Within transition-state theory on PBEsol, a single Al adatom on Rh(111) under 1.5% of biaxial compression (remark: not checked against measurements) is found to have a per-path rate constant for hopping in the lowest-barrier direction at 25 °C of 3.4e+09 s⁻¹, a per-path rate constant for hopping in the lowest-barrier direction at 100 °C of 1.4e+10 s⁻¹, a per-path rate constant for hopping in the lowest-barrier direction at 250 °C of 7e+10 s⁻¹ and a per-path rate constant for hopping in the lowest-barrier direction at 400 °C of 1.7e+11 s⁻¹. Within r²SCAN on HSE06 geometries, Y on Hf's site in HfZrO4 in Pc (polar orthorhombic phase, Hf and Zr in alternate (001) planes, charge +1, spin 1, about C1 symmetry, nucleus: O with 2 Zr at 2.11 to 2.16 Å, 1 O at 2.29 Å and 1 Y at 2.35 Å, 4.38 Å from the atom with the most spin) (remark: a lower, rearranged state exists; the defect's images may have set the spin's place; in a test radical the isotropic part was over 25% off the all-electron value) is found to have a ¹⁷O isotropic hyperfine coupling constant of -38.5 MHz and a ¹⁷O dipolar hyperfine coupling T (A∥ = a_iso + 2T) of -38.5 MHz. Within r²SCAN+rVV10, tetragonal PbTiO3 (001) (space group P4mm) grown on SrO-terminated SrRuO3(001) and capped by SrO-terminated SrMoO3(001), in short circuit (17 cation planes thick, ending in TiO2, cubic perovskite SrRuO3 and cubic perovskite SrMoO3 strained to fit the film, abrupt single-domain model, polarized away from the top interface, reached by spontaneous reversal from the opposite polarity, planes counted from the interface that the polarization points away from) (remark: not checked against measurements) is found to have an out-of-plane polar displacement of cations relative to anions in cation layer 7 of 0.25 Å, an out-of-plane polar displacement of cations relative to anions in cation layer 8 of 0.31 Å, an out-of-plane polar displacement of cations relative to anions in cation layer 9 of 0.25 Å, an out-of-plane polar displacement of cations relative to anions in cation layer 10 of 0.32 Å, an out-of-plane polar displacement of cations relative to anions in cation layer 11 of 0.25 Å and an out-of-plane polar displacement of cations relative to anions in cation layer 12 of 0.31 Å. an interfacial N dangling bond backed by two Ga and one Al, with F added, in Si3N4 on the polar faces of Al0.25Ga0.75N (N-face Al0.25Ga0.75N(000-1)/Si3N4, interface no. 2, 1.1 Å on the Al0.25Ga0.75N side) was studied in r²SCAN (remark: one site in one model; the site was built around H, so may be tight; a lower structure may be missing; the passivant doesn't stay bonded at the defect; the defect moves or rebonds away from this site; not checked against measurements), where its dissociation energy for release of a free F atom, defect charge q = -1 in both initial and final states equals 2.37 eV, its energy released on binding a free F atom with the Fermi level in the middle of the Al0.25Ga0.75N band gap equals 2.37 eV and its binding energy relative to an isolated F atom with the Fermi level at the conduction band minimum of Al0.25Ga0.75N (positive = bound) equals 3.77 eV. Within HSE, a C atom (bonded to 3 Si at 1.85 to 1.88 Å; 0.0 Å from the defect's centre; 1.0 Å into the 4H-SiC from the interface at the C face (000-1) of 4H-SiC) at a C dangling bond (backed by three Si) (charge 0; spin moment 1 μB; 1.0 Å into the 4H-SiC from the interface at the C face (000-1) of 4H-SiC) in a stack of nitrided SiO2 on the polar faces of 4H-SiC (remark: one small model of the interface) is found to have a net charge on C from ground-state IAO population analysis of -0.81 e. Within a mean-field microkinetic model on rev-vdW-DF2 (worse than guessing on published processes), CpNi(allyl)/SiH3Cl thermal ALD of NiSi on Ni/Si-terminated NiSi(010), cell axes ordered b < a < c (doses: 10 Pa for 2 s then 100 Pa for 10 s, with 5 s purges) (remark: this model missed its lab check; growth from the precursor alone may be false; the precursor already loosens a ligand as it lands; the model has no sink for the precursor's carbon, so any that stays limits growth; some by-products' volatility is assumed; saturation is unsure, as dense layers rebuild the surface; by-products leave only because the model's crowding weakens their binding; self-limited growth, off the film's composition, with solid SiC favoured; not yet steady) is found to have a net areal density of Ni atoms added per cycle at 100 °C of 0.58 atoms/nm² and a net areal density of Si atoms added per cycle at 100 °C of 1.2 atoms/nm². Within transition-state theory on rev-vdW-DF2//r²SCAN+rVV10, the reaction O-Cu(hfac)* + H2O → O-Cu(OH)* + Hhfac (co-reactant's ligand exchange; following O-H* + Cu(hfac)2 → O-Cu(hfac)* + Hhfac; the grafted Cu is bonded to one O of the surface) on α-cristobalite SiO2(101) with 4.9 single silanols per nm² (1.63 nm² cell) (remark: r2SCAN+rVV10 missed its lab check on barriers; a higher saddle may lie on the way; the products lie above the transition state) is found to have a log10 of the rate coefficient in s⁻¹ for crossing the barrier out of the adsorbed state at 300 °C of 2.9 and a log10 of the rate coefficient in s⁻¹ for crossing the barrier out of the adsorbed state at 400 °C of 4.4. Within r²SCAN, an unsupported 0.62-nm-thick nanosheet with (110) faces, made of OsSi in Pm-3m, No. 221 (3 atomic layers thick, [001] transport at 300 K, states projected onto atom-centered spheres) is found to have a fraction of the ballistic conductance carried by layer 1 from the top (Os/Si) of 39.7 % and a fraction of the ballistic conductance carried by layer 2 from the top (Os/Si) of 20.7 %. A Zn atom (neighbours O at 1.93, 2.00 and 2.07 Å; H at 1.62 Å; nearest metal Zn at 2.57 Å; 1.62 Å from the defect) at an O vacancy holding one H (charge +1; as H on metal; the missing O was bonded to 4 Zn; nearest metals Zn at 1.9 Å, Zn at 2.0 Å, Zn at 2.1 Å, Zn at 3.1 Å and Zn at 3.1 Å) in amorphous In-Zn oxide (In:Zn = 1:5) was studied in r²SCAN (remark: such values missed their lab check; a learned potential made the glass), where its zinc-67 quadrupolar coupling C_Q equals 18.5 MHz and its quadrupole asymmetry parameter η equals 0.32. Within RPBE//rev-vdW-DF2, *Si3H8 decomposition to *SiH3SiH2 + *SiH3 over the Si-terminated (10-12) facet of NbSi2 already covered by 5.2 I adatoms per nm² (supercell area of 1.53 nm²) (remark: an adsorbed state may be short-lived; DFT didn't follow the whole path; the reactant is unbound in this method, so this means little) is found to have an intrinsic activation energy of the surface step, from the adsorbed reactant of 1.30 eV. Within DD-PBE0 on HSE06 geometries, a Cr substitutional on Al (Cr_Al) in alpha-Al2O3 (charge +1, spin 1, about C1 symmetry, nucleus: Al with 6 O at 1.85 to 1.96 Å, 3.27 Å from the atom with the most spin) is found to have a ²⁷Al quadrupolar coupling constant of -1.85 MHz and a Voronoi atomic spin population ρ of 0.003 electrons. ZrCp(NMe2)3 adsorbed on Si(100)-(2×1), with one F on each dimer atom (0.85 intact molecules per nm²) was studied in rev-vdW-DF2//r²SCAN+rVV10 (remark: not checked against measurements; at best metastable, as a reacted form is lower in r2SCAN+rVV10), where its adsorption energy, defined as E(adsorbate/surface) − E(surface) − E(free adsorbate) equals -1.30 eV. Within r²SCAN+rVV10, a freestanding (111)-oriented ZrO2 thin film 6 cation layers thick, cut from the ferroelectric orthorhombic Pca2_1 phase (polar axis c, with 1 × (OH⁻ added on the positive face and H⁺ added on the negative face), doped with 1 La for Zr and 1 interstitial H per 46 Å² cell, dopants in the middle layers) (remark: not checked against measurements; sensitive to the arrangement of H; its sign can depend on which middle layer the dopants took) is found to have a change in vacuum-level offset upon doping (positive-polarization face minus negative-polarization face) of -0.16 eV. An ordered alloy with Hf substituting for 1 of 8 Ti atoms in TiN in Fm-3m, No. 225 (neutral Ti7HfN8 cell of symmetry Fm-3m, in tension along [100], other stresses relaxed) was studied in RPBE, where its true stress σ at a tensile strain of 1% equals 4.52 GPa, its true stress σ at a tensile strain of 2.5% equals 10.4 GPa, its true stress σ at a tensile strain of 5% equals 18.1 GPa, its true stress σ at a tensile strain of 7.5% equals 23.5 GPa, its true stress σ at a tensile strain of 10% equals 26.5 GPa and its true stress σ at a tensile strain of 12.5% equals 27.4 GPa. Within DD-PBE0 on HSE06 geometries, a Mo substitutional on Zr (Mo_Zr) in baddeleyite (ZrO2) (charge +1, spin 1/2, about C1 symmetry, nucleus: O with 1 Mo at 2.03 Å and 3 Zr at 2.20 to 2.33 Å, 2.03 Å from the atom with the most spin) is found to have a ¹⁷O isotropic hyperfine coupling constant of 0.94 MHz, a ¹⁷O dipolar hyperfine coupling T (A∥ = a_iso + 2T) of -3.78 MHz, a ¹⁷O quadrupolar coupling constant C_Q of -2.67 MHz and a Voronoi atomic spin population ρ of 0.018 electrons. Within r²SCAN, a Ga atom (bonded to 4 O; 2.88 Å from the defect) at an O vacancy (charge +2; the missing O was bonded to 2 Ga and 1 Zn; nearest metals Ga at 2.2 Å, Zn at 2.5 Å, Ga at 2.9 Å, Ga at 3.0 Å and Ga at 3.2 Å) in amorphous 1:4:1 indium-gallium-zinc oxide (remark: such values missed their lab check; a learned potential made the glass; includes a lasting rearrangement of the glass) is found to have a ⁷¹Ga C_Q of -27.5 MHz and a quadrupole asymmetry parameter η of 0.50. Within ωB97M-V/SMD//B3LYP-D4, HF2⁻-mediated Y–O bond scission in the Y2O3 model cluster YCl2(H2O)-OY(OH)2(H2O) in water (pathway other than the lowest located, new ligand first coordinates at the metal center, 3 additional waters treated explicitly, 1 molar etchant) (remark: this method missed its lab check; the metal has fewer neighbors than in many solids, so may react far more easily than its film; the metal may hold too few waters; ωB97M-V's barriers on metals are below measured ones; forms with a further bridge, which can be much lower, were left out) is found to have a ΔG‡ at 25 °C (maximum rise in G from the reactants or any prior minimum) of 54.1 kJ mol⁻¹. A Cd–Zn defect pair (Cd_Ga–Zn_Ga) in GaN (global-minimum configuration found for each charge state) was studied in r²SCAN (remark: not checked against measurements), where its lowest principal value of the force dipole tensor at defect charge q = 0 (positive when it dilates the crystal) equals 8.3 eV, its intermediate principal elastic dipole component, charge 0 (sign convention: positive = expansive) equals 9.6 eV and its largest principal value of the elastic dipole tensor in charge state 0 (positive for lattice expansion) equals 15.8 eV. Within HSE, a Ge–Mg defect pair (Ge_Al–Mg_Al) in AlN (charge -1, spin 1/2, about C1 symmetry, nucleus: Al with 4 N at 1.83 to 1.91 Å, 3.21 Å from the atom with the most spin) (remark: this charge is never the stable one) is found to have a ²⁷Al quadrupolar coupling constant of -4.75 MHz, a η of 0.37, a Voronoi atomic spin population ρ of 0.010 electrons, a site-projected net spin of s character (PAW sphere) of 0.001 electrons, an atomic p spin population ρ_p (PAW sphere) of 0.002 electrons and a d-projected spin magnetization within the atom's PAW sphere of 0.002 electrons. The etch step (*N)SiF3 + HF(g) + H2O(g) → *NH + H2O(g) + SiF4(g) (HF breaking the last Si-N back bond, with H2O as the proton's relay; once the site has reacted with 2 HF; the site also has a dative bond) on Si3N4(0001) (β phase) covered by NH2 at 6.0 per nm² and NH at 6.0 per nm² (1.50 nm² supercell) was studied in RPBE//r²SCAN+rVV10 (remark: r2SCAN+rVV10 missed its lab check on barriers; the reference surface relaxed to a lower form), where its intrinsic barrier from the adsorbed state equals 1.25 eV, its transition state energy with respect to the separated reactants equals 0.82 eV, its E_a,rev (from the adsorbed products) equals 1.98 eV and its E_a,overall (largest rise from any state to a later one, incl. desorption) equals 1.25 eV. An O atom (bonded to 1 Ga and 3 Zn at 1.88 to 2.03 Å) in amorphous Ga-Zn oxide (Ga:Zn = 2:1) (defect-free, quenched sample 4) was studied in LAK on r²SCAN geometries (remark: such values missed their lab check; a learned potential made the glass), where its ¹⁷O quadrupolar coupling constant C_Q equals 3.23 MHz. Within CCSD(T)//ωB97X-D3(BJ), the gas-phase dissociative electron attachment e⁻ + WCp(NO) → W(NO)⁻ + Cp (remark: not checked against measurements; some of this molecule's thresholds have a large triples correction; a ground state's spin is unsure) is found to have a minimum energy thermochemically required for the reaction at 0 K of 2.37 eV. Within HSE06 ΔSCF on r²SCAN geometries, a Ga atom (neighbours O at 1.89, 1.90, 1.93 and 2.25 Å; H at 1.62 Å; nearest metal Zn at 2.91 Å; 1.62 Å from the defect) at an O vacancy holding two H (charge 0; as two H on metals; the missing O was bonded to 2 Ga and 1 Zn; nearest metals Ga at 1.7 Å, Zn at 2.6 Å, Ga at 2.6 Å, Ga at 3.1 Å and Ga at 3.1 Å) in amorphous In-Ga-Zn oxide (In:Ga:Zn = 1:2:1) (remark: not checked against measurements; a learned potential made the glass; includes a lasting rearrangement of the glass) is found to have a Ga 2p core-level binding energy shift relative to the Ga average in the defect-free film of -0.02 eV. a shorted capacitor of polar (Pca21) Hf0.5Zr0.5O2 (111) between Ru(0001) electrodes (6 cation planes thick, ordered alloy, hcp Ru strained to fit the film, abrupt single-domain model, polarization counted from cubic fluorite, with Al in place of the metal of the electrode's first plane at its top interface, polarized away from the top interface, at the interface that the polarization points toward) was studied in r²SCAN+rVV10 (remark: not checked against measurements), where its interlayer spacing between the last cation layer of the film and the first electrode layer equals 2.77 Å, its corrugation of the electrode plane nearest the film equals 0.16 Å, its areal charge density σ of the nearer electrode half from Bader analysis equals -0.95 e/nm², its avg. Bader charge, outermost film O equals -1.27 e and its largest outward offset of the film's O from its terminal cation layer equals 0.77 Å. Within LAK on r²SCAN geometries, an In atom (with a share of the trapped electrons; neighbours O at 2.12, 2.15, 2.18 and 2.22 Å; nearest metal In at 2.78 Å; 1.96 Å from the defect) at an O vacancy (charge 0; the missing O was bonded to 3 In; nearest metals In at 1.9 Å, In at 2.0 Å, In at 2.5 Å, Zn at 3.0 Å and Zn at 3.1 Å) in In-Zn-O in the amorphous phase (In:Zn at. ratio 2:1) (remark: such values missed their lab check, which had only other elements; a learned potential made the glass) is found to have a ¹¹⁵In nuclear quadrupole coupling constant (C_Q) of -156 MHz and a quadrupole asymmetry parameter η of 0.40. the Cl-transfer step from adsorbed Zn(C2H5)Cl to the Ni(111) surface, Zn(C2H5)Cl* → Zn(C2H5)* + Cl* was studied in harmonic transition-state theory on optB88-vdW//rev-vdW-DF2 (remark: the same calculation in rev-vdW-DF2 missed its lab check on barriers; no saddle, as the path falls straight to the products; a reactant or product has no intact minimum), where its log10 of the site-normalized backward rate constant in s⁻¹ at unit coverages, 300 °C equals 8.9. Within rev-vdW-DF2, the band of the C-O stretch of CO bonded to W (the higher in wavenumber of 2 such; one mode per cell) at the reacting site after the step W(CO)5* → W(CO)4* + CO* (earlier: W(CO)6 dissociates at its bond to CO) on bare Ru(0001) surface (1.0 nm² surface cell) (remark: not checked against measurements; the product may have lower forms) is found to have an infrared intensity I_⊥ (per cell, field perpendicular to the surface plane) of 620 km/mol. Ga on As's site near the interface of Al2O3 on As-terminated GaAs(001) (3.4 Å into the GaAs from interface 2, the lower As-terminated (001) face of GaAs against Al2O3, at a site bonded to 4 Ga) was studied in HISS (remark: one site in one model; the same calculation in HSE06 missed its lab check), where its energy of the -1/-2 transition level relative to the valence-band edge of GaAs equals 0.99 eV. Within harmonic transition-state theory on RPBE//rev-vdW-DF2, the reaction Al(CH3)2Cl* → Al(CH3)2* + Cl* on Al/Sc-terminated Al3Sc(111) precovered with 2.5 (MeCp) per nm² (supercell area of 2.03 nm²) (remark: the surface itself rearranges; the layer rearranges into a higher form than its reference, and a lower one may exist; may include a further rebuilding of the surface; may be too fast, as any rise to the separated fragments isn't counted; the reactant is unbound in this method, so this means little) is found to have a log₁₀ of the forward rate constant k_f (s⁻¹) at 200 °C of 8.8, a log₁₀ of the forward rate constant k_f (s⁻¹) at 300 °C of 9.4 and a log₁₀ of the forward rate constant k_f (s⁻¹) at 400 °C of 9.8. Within RPBE on r²SCAN geometries, a Mg substitutional on Ni (Mg_Ni) in Ni3Si in Pm-3m, No. 221 (chemical potentials bounded by the elemental phases or spontaneous vacancy formation, competing compounds not considered) (remark: not checked against measurements) is found to have a solution energy of Mg under Ni-rich conditions, relative to bulk Mg of 0.77 eV and a solution energy of Mg under Si-rich conditions, relative to bulk Mg of 0.20 eV. Within TASK, an O vacancy near the interface of amorphous HfO2 on monolayer WSe2 (distance to interface 1 = 6.3 Å, in a-HfO2, Hf coordination number 3) (remark: one site in one model; one charge is only metastable; the glass itself may hold the carrier; a nearby site is lower; a lower state of another sort isn't counted; includes a wider rearrangement of the stack; not converged with the cell's size; a lower structure may be missing; the same calculation in HSE06 missed its lab check) is found to have a trap level E_t(+2/+1) measured from E_V of the WSe2 monolayer of 2.48 eV and a trap level E_t(+2/0) measured from E_V of the WSe2 monolayer of 2.37 eV. A Zn atom (bonded to 4 O; 3.07 Å from the defect) at an O vacancy with one H 2.5 Å away (charge -1; as H on metal; the missing O was bonded to 1 In and 3 Zn; the metals nearest to the vacant site are In at 1.6 Å, Zn at 1.8 Å, Zn at 1.8 Å, Zn at 2.1 Å and In at 3.4 Å) in In-Zn-O in the amorphous phase (In:Zn at. ratio 1:2) was studied in HSE06 on r²SCAN geometries (remark: such values missed their lab check; a learned potential made the glass; it may ionize in a larger cell; metals trap two of the electrons, and in HSE06 such forms are almost never as stable as charge +1), where its zinc-67 quadrupolar coupling C_Q equals 15.3 MHz.